| compound | space group | case | method | remark | result |
|---|---|---|---|---|---|
| In2Ga2AsP2Sb | P2, No. 3 | +1% (100) biaxial strain | DFT-LDA | - | strain energy 1.543 meV per atom; average in-plane normal stress (+ tensile, − compressive) 0.956 GPa |
| Li3TaO4 | C2/m, No. 12 | +1% (001) biaxial strain | GGA-PBEsol | - | strain energy 1.220 meV per atom; average in-plane normal stress (+ tensile, − compressive) 2.060 GPa |
| CaFe2Si2 | I4/mmm, No. 139 | -2% [100] uniaxial strain | HSE | doubtful | strain energy 2.094 meV per atom; uniaxial stress (tension positive) -1.807 GPa |
| Pb3O4 | Pbam, No. 55 | +1.5% (100) biaxial strain, out-of-plane dimension fixed | PET-OMat-S (machine-learned potential) | - | strain energy 3.075 meV per atom; average in-plane normal stress (+ tensile, − compressive) 1.745 GPa |
| zircon-type LuVO4 | I41/amd, No. 141 | -1.2% [001] uniaxial strain | GGA-PBEsol | - | strain energy 1.559 meV per atom; uniaxial stress (tension positive) -3.340 GPa |
| Mg2PbS3 | P-3m1, No. 164 | +2% (0001) biaxial strain, out-of-plane dimension fixed | PET-OMAD-S (machine-learned potential) | - | strain energy 7.393 meV per atom; average in-plane normal stress (+ tensile, − compressive) 2.829 GPa |
| ZrSn2S4Se2 | Cm, No. 8 | -0.75% (010) biaxial strain | r2SCAN+D3(BJ) | - | strain energy 0.634 meV per atom; average in-plane normal stress (+ tensile, − compressive) -0.571 GPa |
| Cs2CaI4 | I4/mmm, No. 139 | +0.8% (001) biaxial strain | r²SCAN | - | strain energy 0.566 meV per atom; average in-plane normal stress (+ tensile, − compressive) 0.214 GPa |